Computed values

ZnBe2O3 (space group I-4m2) | HSEsol | formation energy per atom: -2.40 eV/atom
LiUO3Br (space group Imma) | r2SCAN+D4 | density: 5.33 g/cm^3 | E_hull (compound itself excluded from the hull): 11 meV atom⁻¹
RuIr3O8 (space group Immm), (001) surface | r²SCAN | vacuum work function: 5.97 eV
TiPtAl (space group Pnma), NSP calculation | r²SCAN | formation energy per atom: -0.96 eV/atom